Calculated properties

When the aqueous cleavage of the Si-N bond of Si(NH2)2F-NHSiH3 (a cluster model of silicon nitride) by F⁻ (no further explicit waters, etchant at 1 mol/L, associative path) is calculated with r²SCAN-D4/SMD//B3LYP-D4 (remark: this method missed its lab check; with so few waters the separated reactants lie too high, so the etchant seems too reactive), the relative Gibbs energy of the pre-reactive complex (25 °C, separated reactants as zero) is -10.3 kJ mol⁻¹, the first transition-state free energy referenced to the reactants at infinite separation (silicon–fluorine bond formation, 25 °C) is 8.3 kJ mol⁻¹, the G(adduct intermediate) − G(separated reactants) at 25 °C is -63.1 kJ mol⁻¹, the relative free energy of TS2 at 25 °C (Si-N cleavage, separated reactants taken as zero) is 58.0 kJ mol⁻¹ and the G(product complex) − G(separated reactants) at 25 °C is 32.0 kJ mol⁻¹.

We ran transition-state theory on HSE06-D3(BJ)//r²SCAN+rVV10 on the reaction N-H* + Ru(cymene)(chd) → N-Ru(cymene)(chd·H)* (Ru(cymene)(chd) = (1,3-cyclohexadiene)(p-cymene)ruthenium) on AlN(0001) with every outermost Al atom capped, 75% by NH2 and 25% by NH3 (surface cell area 1.00 nm², p = 10 Pa) (remark: r2SCAN+rVV10 missed its lab check on sticking probabilities; a higher saddle may lie on the way; a lower path may exist; crowded by its periodic images; includes a surface proton's move; the polar slab has an unscreened field; the product can fall back, so it assumes a further step that takes 1 s) and found that its log10 of the net rate per site in s⁻¹ at 150 °C, for this reaction in the absence of competing ones is -22.6, its log10 of the net rate per site in s⁻¹ at 250 °C, for this reaction in the absence of competing ones is -21.3, its log10 of the net rate per site in s⁻¹ at 350 °C, for this reaction in the absence of competing ones is -20.3 and its log10 of the net rate per site in s⁻¹ at 450 °C, for this reaction in the absence of competing ones is -19.7.

We ran r²SCAN+rVV10 on EtOH adsorbed on bare anatase TiO2(101) (coverage 0.86 × 10¹⁴ cm⁻², molecular state) and found that its net atoms-in-molecules (Bader) charge on the adsorbate is 0.06 e and its change in vacuum level on adsorption is -0.64 eV.

We ran PBEsol on rock-salt Ga0.75Sc0.25N doped with 8.33 at.% In (cation basis) (zero stress, one Ga32Sc12In4N48 special quasirandom structure (SQS)) (remark: not checked against measurements) and found that its unit-cell dimension a is 4.332 Å.

When cleavage of the CF3–HCO bond in gas-phase CF3CHO (parent molecule: trifluoroacetaldehyde) is calculated with B2GP-PLYP-D3(BJ)//ωB97X-D3(BJ) (remark: not checked against measurements), the bond dissociation energy at 0 K is 3.39 eV.

When the gas-phase dissociative electron attachment e⁻ + AlMe2(iPr) → AlMe2 + iPr⁻ is calculated with PBE0-D3(BJ)//ωB97X-D3(BJ) (remark: not checked against measurements), the thermodynamic threshold energy at 0 K is 3.27 eV.

When interstitial C in 4H-SiC [P63mc] (4H polytype, charge +1, spin 1/2, about C1 symmetry, nucleus: Si with 4 C at 1.83 to 1.87 Å, 1.83 Å from the atom with the most spin) is calculated with r²SCAN on HSE06 geometries, the Voronoi atomic spin population ρ is 0.013 electrons.

We ran r²SCAN ΔSCF on r²SCAN+rVV10 geometries on a Cl atom (in Cl3Hf; bonded to Hf; one of 3 alike) of the adsorbed product of the step O-H* + HfCl4 → O-HfCl3* + HCl on hydroxylated cubic bixbyite In2O3(111) (3.4 bridging OH/nm²) (adsorption density 0.56 nm⁻²) (remark: not checked against measurements; the product may have lower forms) and found that its Cl 2p3/2 core-level shift with respect to Hf-bound Cl in gaseous HfCl4 is -3.02 eV, its initial-state Cl 2p3/2 chemical shift referenced to Hf-bonded Cl in the free HfCl4 molecule is -2.07 eV and its final-state component ΔE_final of the Cl 2p3/2 shift from Cl bonded to Hf in HfCl4 gas is -0.95 eV.

When electron-impact dissociative attachment of SiH(NH2) gas forming Si(NH2) and H⁻ is calculated with r²SCAN-D4//ωB97X-D3(BJ) (remark: not checked against measurements), the thermodynamic threshold energy at 0 K is 2.38 eV.

We ran a mean-field microkinetic model on r²SCAN+rVV10//rev-vdW-DF2 (worse than guessing on published processes) on thermal ALD of IrAl on Al/Ir-terminated IrAl(110) using IrF6, Al(CH3)3 and H2 in sequence (doses: 10 Pa for 2 s then 100 Pa for 10 s then 100 Pa for 10 s, with 5 s purges) (remark: this model missed its lab check; some by-products' volatility is assumed; saturation is unsure, as dense layers rebuild the surface; self-limited growth, off the film's composition; the cycles swing, perhaps falsely, and their mean is taken) and found that its net number of Al atoms deposited per unit area per cycle at 400 °C is 0.61 atoms/nm² and its net number of Ir atoms deposited per unit area per cycle at 400 °C is 2.6 atoms/nm².

We ran rev-vdW-DF2 on CH2C(CH2)CH2O on Ru(10-15) and found that its net QTAIM charge on the adsorbate is -0.68 e, its Δφ on adsorption at 1.35 nm² per adsorbate is -0.29 eV and its largest harmonic frequency of the adsorbed species is 3106 1/cm.

We ran r²SCAN ΔSCF on r²SCAN+rVV10 geometries on a surface N atom (bonded to 5 Ti, and to Ti of the adsorbate; 0.1 Å above the adsorbate-free surface's top heavy atom) beside intact adsorbed TiCl4 on bare, unpassivated (100) TiN (adsorption density 0.86 nm⁻²) (remark: its lab check passed, but had no case like this) and found that its N 1s core-level binding energy relative to EF (calibrated against one experimental peak) is 397.64 eV, its EB(N 1s) − EB(substrate N 1s) is 0.42 eV, its initial-state component of the N 1s binding energy shift with respect to the substrate line is 0.37 eV and its relaxation contribution to the N 1s chemical shift with respect to the substrate peak is 0.05 eV.

We ran r2SCAN on O solute at the fcc Rh Σ5 (001) twist grain boundary (interstitial site of lowest energy, 1 impurity atom per 0.72 nm²) (remark: this method missed its lab check) and found that its E_seg vs. interstitial solute in bulk Rh (E_seg < 0: segregation favored) is -1.04 eV.

When F on O's site in amorphous In-Ga-Zn oxide (In:Ga:Zn = 1:2:1) (at an O site originally bonded to Ga at 1.84 Å, Ga at 1.93 Å, In at 2.10 Å, Zn at 2.30 Å, Fermi level at the conduction band minimum, against ½F2 and ½O2) is calculated with HISS (remark: a learned potential made the glass; not checked against measurements; one site in one model), the formation energy of the defect in the +1 charge state is -0.05 eV and the formation energy of the defect in the -1 charge state is -0.16 eV.

We ran LAK on r²SCAN geometries on an O atom (bonded to 2 In and 1 Zn; 3.90 Å from the defect) at an O vacancy holding two H (charge 0; as two H on metals; the missing O was bonded to 3 In; nearest metals In at 2.0 Å, In at 2.1 Å, In at 2.3 Å, In at 2.8 Å and In at 3.3 Å) in amorphous oxide of In and Zn in the atomic ratio 5:1 (remark: such values missed their lab check; a learned potential made the glass) and found that its ¹⁷O quadrupolar coupling constant C_Q is -4.46 MHz.

We ran CCSD(T)//ωB97X-D3(BJ) on the gas-phase dissociative electron attachment e⁻ + WO2I → WOI + O⁻ (remark: not checked against measurements; some of this molecule's thresholds have a large triples correction) and found that its thermodynamic threshold energy at 0 K is 5.72 eV.

When a Si dangling bond (backed by three Si, a centre of the Pb family) near the interface of Si0.75Ge0.25(110)/SiO2 interface with Si0.75Ge0.25 pseudomorphically strained to Si (0.9 Å into the Si0.75Ge0.25 from interface 1, total charge 0, reaction: Si• + H2 → Si-H + H) is calculated with r²SCAN + harmonic transition-state theory (remark: one path at one site in one model; the released atom ends up bonded, not free; the reactants have a lower arrangement; only H's modes are counted; no tunnelling; the same calculation in HSE06 missed its lab check), the hydrogen/deuterium rate ratio of the forward reaction at 125 °C is 4.2 and the hydrogen/deuterium rate ratio of the forward reaction at 400 °C is 2.8.

We ran LAK ΔSCF on r²SCAN geometries on a Ga atom (neighbours O at 1.83, 1.87, 1.88 and 2.34 Å; H at 1.69 Å; nearest metal Ga at 2.93 Å; 1.69 Å from the defect) at an O vacancy holding one H (charge +1; as H on metal; the missing O was bonded to 1 In, 1 Ga and 2 Zn; nearest metals Ga at 1.9 Å, Zn at 2.0 Å, In at 2.3 Å, Zn at 2.6 Å and Ga at 3.5 Å) in low-density a-InGaZnO4 model with ρ = 5.53 g·cm⁻³ (remark: not checked against measurements; a learned potential made the glass; without the cell's charged background, about 0.2 eV higher per unit of positive charge) and found that its Ga 2p core-level shift (CLS) from the mean Ga binding energy in the pristine film is 0.42 eV.

We ran B3LYP-D4/C-PCM on the second intermediate in the aqueous cleavage of the Si-N bond of Si(NHSiH3)2F-NHSiH3 (a cluster model of silicon nitride) by HF with acetic acid (3 further explicit waters, etchant at 1 mol/L, its parts already together, associative path; at this point: adduct) and found that its Si–N distance to the leaving group is 1.737 Å.

We ran PBE0-D3(BJ)/SMD//B3LYP-D4 with 12 explicit outer waters on the formation of [Cu(C2H7NO)(H2O)4]²⁺ from [Cu(H2O)6]²⁺ and C2H7NO with release of 2 H2O in aqueous solution (ligand, in any protonation state: ethanolamine) (remark: the same calculation in ωB97M-V/SMD missed its lab check; the method's mean absolute error on like measurements is 2.2 log units) and found that its common logarithm of the equilibrium binding constant at 25 °C is 8.8.

We ran harmonic transition-state theory on r²SCAN+rVV10//rev-vdW-DF2 on the surface reaction CH3I* → CH3* + I* on the Si-terminated PtSi(011) surface (axes b < a < c) (remark: the same calculation in rev-vdW-DF2 missed its lab check on barriers) and found that its log10(k1/s⁻¹), forward step, T = 200 °C is 7.6, its log10(k1/s⁻¹), forward step, T = 300 °C is 8.4, its log10(k1/s⁻¹), forward step, T = 400 °C is 8.9, its log10 of the reverse rate constant in s⁻¹ at 300 °C, per site at unit coverages is -13.6 and its log₁₀ of the surface reaction probability per collision from the gas phase at 300 °C is -1.1.

When the reaction H* + H* → H2(g) (recombinative desorption) at neighbouring atoms of two dimers in one row (Ge-H and Si-H) on otherwise adsorbate-free Ge(001)-(2×1) (2.56 nm² slab cell) is calculated with rev-vdW-DF2//r²SCAN+rVV10 (remark: r2SCAN+rVV10 missed its lab check on barriers), the energy barrier is 1.53 eV and the backward barrier from the adsorbed products is 0.43 eV.

We ran r2SCAN on the Si_{Sn} defect in tetragonal rutile SnO2 and found that its Bader charge of the Si atom in charge state 0 is 3.29 e.

We ran ωB97M(2)//PBE0-D3(BJ) on the gas-phase reaction TaF4(SH) → TaF4 + SH (remark: not checked against measurements) and found that its bond dissociation enthalpy at 298 K is 332.1 kJ mol⁻¹.

We ran ωB97M(2)//PBE0-D3(BJ) on the gas-phase reaction Zn(NEtMe)2 → ZnH(NEtMe) + MeN=CHMe (remark: not checked against measurements) and found that its heat of reaction at 298 K (ΔH, negative if exothermic) is 83.9 kJ mol⁻¹.

We ran rev-vdW-DF2//r²SCAN+rVV10 on tricarbonyl(cycloheptatriene)molybdenum adsorbed on bare Pt(111) surface (lateral cell area: 1.07 nm²) (remark: this method missed its lab check on desorption; a lower, reacted state exists; crowded by its periodic images; its electronic state is in doubt; the adsorbed molecule has a nearly broken bond) and found that its adsorption energy of the intact molecule, negative when bound is -3.55 eV.

We ran RPBE ΔSCF on r²SCAN+rVV10 geometries on a C atom (bonded to 3 H and C; one of 2 alike) of intact adsorbed AlMe2(OiPr) on Mo(110), with half a layer of O in threefold hollows (2×1) (coverage 0.89 per nm²) (remark: its lab check passed, but had no case like this; at best metastable, as a reacted form is lower) and found that its C 1s core-level binding energy relative to EF (calibrated against one experimental peak) is 284.53 eV.

When the reaction O-H* + SiMe2(nOct)(NMe2) → O-SiMe2(nOct)* + HNMe2 (SiMe2(nOct)(NMe2) = (dimethylamino)dimethyl(octyl)silane) on methylated a-SiO2 (SiOCH model) with 2.8 Si-CH3 and 1.4 OH per nm² (surface cell area 2.90 nm², p = 10 Pa) is calculated with transition-state theory on HSE06-D3(BJ)//r²SCAN+rVV10 (remark: r2SCAN+rVV10 missed its lab check on sticking probabilities; one patch of a glass that a learned potential made; the slab may have a lower form), the log10 of the net rate per site in s⁻¹ at 150 °C, for this reaction in the absence of competing ones is -1.1, the log10 of the net rate per site in s⁻¹ at 250 °C, for this reaction in the absence of competing ones is -1.9, the log10 of the net rate per site in s⁻¹ at 350 °C, for this reaction in the absence of competing ones is -2.4 and the log10 of the net rate per site in s⁻¹ at 450 °C, for this reaction in the absence of competing ones is -2.8.

When the aqueous equilibrium [Ru(C2H4NO2)(H2O)4]²⁺ + C2H4NO2⁻ ⇌ [Ru(C2H4NO2)2(H2O)2]⁺ + 2 H2O (ligand, in any protonation state: glycinate) is calculated with ωB97M-V/SMD//B3LYP-D4 with 12 explicit outer waters (remark: this method missed its lab check; the method's mean absolute error on like measurements is 1.8 log units), the common logarithm of the equilibrium binding constant at 25 °C is 14.5 and the standard molar Gibbs energy of reaction at 25 °C is -83.0 kJ mol⁻¹.

When Al on Ti's site (2.0 Å into the amorphous Al2O3 from the electrode's outer plane; nearest its centre are Al at 0.0 Å, O at 1.8 Å and O at 1.8 Å) in a stack of amorphous Al2O3 between TiN(001) electrodes with 5.2 more O per nm² is calculated with PBEsol on r²SCAN geometries (remark: atoms' shifts narrowly missed their lab check; one small model of the interface; the stack has a lower, rebuilt form; includes a wider rearrangement of the stack; atoms move off their sites), the defect-induced initial-state O 1s binding-energy shift for one atom 1.8 Å from the defect center (lower-valued of 2 site types at that distance) is -0.30 eV, the defect-induced chemical shift of the oxygen 1s binding energy (initial state, one atom, higher-valued of 2 environments at 1.8 Å from the defect centre) is 1.56 eV, the initial-state O 1s XPS shift produced by the defect at a single atomic site 1.9 Å from its center is 0.21 eV, the defect-induced initial-state O 1s binding-energy shift for one atom 2.0 Å from the defect center (lower-valued of 2 site types at that distance) is 0.07 eV, the defect-induced chemical shift of the oxygen 1s binding energy (initial state, one atom, higher-valued of 2 environments at 2.0 Å from the defect centre) is 0.26 eV and the initial-state N 1s XPS shift produced by the defect at a single atomic site 2.0 Å from its center is -0.30 eV.

We ran r²SCAN+rVV10 on rock salt Al0.75Sc0.25N with Gd on 2.08% of the cation sites (stress-free, one quasi-random Al35Sc12GdN48 cell) and found that its Al effective coordination number is 5.8, its mean interatomic distance from Al to its bonded neighbors is 2.061 Å, its Sc effective coordination number is 5.9, its mean interatomic distance from Sc to its bonded neighbors is 2.159 Å, its Gd effective coordination number is 5.9 and its mean interatomic distance from Gd to its bonded neighbors is 2.244 Å.

We ran rev-vdW-DF2//r²SCAN+rVV10 on dimethylbis(methylcyclopentadienyl)hafnium adsorbed on a full inhibitor layer of acetylacetone (enol) (bound by Hacac + NH2* → C5H7O2* + NH3; 3.4 per nm²), less one molecule per cell, on amorphous Si3N4 with 4.3×10¹⁴ cm⁻² NH2 and 4.3×10¹⁴ cm⁻² NH (lateral cell area: 1.16 nm²) (remark: not checked against measurements; one patch of a glass that a learned potential made; the slab has a lower form) and found that its adsorption energy of the intact molecule, negative when bound is -0.81 eV.